Simulation summary

Calculations on TiV4Si3 [I4/mcm] (-1.5% biaxial strain in the (001) plane) with SevenNet-0 (machine-learned potential) yield an average volume per atom of 13.2 A^3/atom.
Calculations on CaSrSn2Se6 [Imm2] with PET-MAD-S 1.6 (machine-learned potential) yield an average volume per atom of 27.8 A^3/atom.
With optB88-vdW, we obtain for ordered As2Se0.5S0.5 [P-3m1] an average volume per atom of 22.6 A^3/atom.
Calculations on PdCoGe2 [Pmn21] with MACE-MPA-0 (machine-learned potential) yield an average volume per atom of 14.8 A^3/atom.